DFT results

adsorbate-free Al (111) facet, C atom (in C6H18N3Sn; bonded to 3 H and N; one of 6 alike) of reacted Sn(NMe2)4 (split into C6H18N3Sn (on Al) and C2H6N (on Al)), adsorbed at a surface density of 0.91 × 10¹⁴ per cm² | PBEsol ΔSCF on r2SCAN+rVV10 geometries (remark: its lab check passed, but had no case like this; other products may be lower) | core-level C 1s binding energy (from the Fermi level, calibrated to one measured line): 285.40 eV
substitutional F on the O site in amorphous In-Zn-O (In:Zn = 1:1), charge state +1, F⁻ ion bound to Zn (2.06 Å), In (2.23 Å) and In (2.26 Å) | r²SCAN (remark: a learned potential made the glass) | highest harmonic wavenumber of the defect's atoms, with the host held: 364 cm-1 | Bader charge of that F: -0.80 e
β-Si₃N₄(0001) with NH₂ and NH coverages of 6.0 and 6.0 nm⁻², band of the antisymmetric N-H stretch of weakly hydrogen-bonded NH2 bonded to Si (5 modes per cell) at the reacting site before the step Ru(dmbd)(CO)3 → Ru(dmbd)(CO)2* + CO (dmbd = 2,3-dimethylbutadiene), cell area 1.5 nm² | GGA-PBEsol (remark: such values missed their lab check in r2SCAN+rVV10) | harmonic wavenumber (intensity-weighted mean): 3509 cm-1
pristine ZrN(100) surface, etch step *Zr + *NH2 + HF(g) → *Zr-F + NH3(g) (HF turning NH2 into NH3; once the site has reacted with 2 HF), 1.36 nm² surface cell | r2SCAN+rVV10 (remark: not checked against measurements) | adsorption energy before reaction (negative if bound): -0.95 eV | reaction energy (from the separated reactants to the separated products): -0.43 eV | reaction energy (from the separated reactants to the adsorbed products, before desorption): -2.18 eV
transition state in the aqueous oxidation of the Si-Si bond of Si(SiH3)3-SiH3 (a cluster model of silicon) by H2SO5, 3 further explicit waters, etchant at 1 mol/L, its parts already together, one-step oxidation; at this point: 2 Si-O bonds form, Si-Si breaks, O-O breaks and 2 H transfers | B3LYP-D4/C-PCM | Si-Si distance (bond to the leaving group): 2.446 Å | magnitude of the imaginary frequency: 518 cm-1 | Si-O distance (forming bond): 2.635 Å | angle between the forming bond and the bond to the leaving group: 44 degrees
decomposition of adsorbed Al(acac)(CH₃CH(CH₂)CH₃)2 to adsorbed Al(acac)(CH₃CH(CH₂)CH₃) and adsorbed CH₃CH(CH₂)CH₃ on the Al/Ru-terminated (110) surface of RuAl, acac: acetylacetonate | RPBE//rev-vdW-DF2 (remark: the reactant is unbound in this method, so this means little) | activation barrier from the adsorbed reactant: 0.57 eV
H_i in a-In-Ga-O (In:Ga = 1:1), N = 180 atoms, sample 1 | DD-PBE0 + transition-state theory with r2SCAN prefactors (remark: a learned potential made the glass; the activation energy is too high, to judge by measurements) | log10 of the diffusivity's Arrhenius prefactor in cm²/s (charge +1, 100 to 400 °C): -1.2
reactant complex of the gas-phase reaction CoCp(CO) + Si(OH)3(Si(OH)3) → Co(Si(OH)3)2Cp(CO), triplet; second reactant: a molecular model of an oxygen vacancy, which is an Si-Si bond; surface modeled: silica | ωB97X-D3(BJ) | entropy at 298 K and 1 bar relative to the separated reactants: -179.1 J/(mol K) | Co-O distance (additional bond between the two reactants): 2.22 Å | Co-O Mayer bond order (additional bond between the two reactants): 0.23 | total Hirshfeld charge on the first reactant's atoms: -0.10 e | net spin population on the first reactant's atoms: 1.95